DFT results

Within DFT (PBEsol), PdNi2 [P-3m1] (remark: doubtful) is found to have a N(E) within ~0.2 eV of E<sub>F</sub> of 1.679 states/eV per atom and a largest local spin magnetic moment μ<sub>spin</sub> of 0.736 μB.

trigonal PdCo<sub>2</sub> [P-3m1] (-3% (0001) biaxial strain, out-of-plane dimension fixed) was studied in DFT (PBE), where its N(E) within ~0.2 eV of E<sub>F</sub> equals 0.755 states/eV per atom, its avg. Fermi velocity v<sub>F</sub> equals 4.195 10⁵ m/s, its spin polarisation of the electronic states near the Fermi level equals -53.76 % and its largest local spin magnetic moment μ<sub>spin</sub> equals 1.750 μB.

monoclinic GeC [Pm] (under uniaxial strain of +1% in the [100] direction) was studied in DFT (PBE), where its N(E) within ~0.2 eV of E<sub>F</sub> equals 0.234 states/eV per atom.

hexagonal AlZr<sub>2</sub>C [P6<sub>3</sub>/mmc] (in the unit cell of Ti<sub>2</sub>AlC) was studied in DFT (PBE), where its N(E) within ~0.2 eV of E<sub>F</sub> equals 0.658 states/eV per atom.